MgH2 (space group Fm-3m) by RPA@r²SCAN -> heat of formation -0.15 eV/atom; vs lab value: MgH2 (P42/mnm): formation enthalpy = -76.1 kJ/mol (298 K)
V₂PdC (space group R3m, no. 160) by r²SCAN-L -> heat of formation -0.46 eV/atom
Ca₂AsCl (space group P4/mmm, no. 123) by MS0 -> heat of formation -1.73 eV/atom
Y₆CoO₁₂ (space group R3̄, no. 148) by HSE06 hybrid DFT -> heat of formation -2.94 eV/atom
Mg₄LaGa₃ (space group P4/mmm, no. 123) by r2SCAN meta-GGA -> heat of formation -0.39 eV/atom
IrNiGe₄ (space group P4/mmm, no. 123) by MS0 -> heat of formation -0.27 eV/atom
KRb₃H₄Po₄ (space group Imm2, no. 44) by GAM -> heat of formation -0.44 eV/atom
HRhS₂ (space group Pmn2₁, no. 31) by GGA-PBEsol (remark: doubtful: it includes the strain energy of another functional's geometry) -> heat of formation -0.40 eV/atom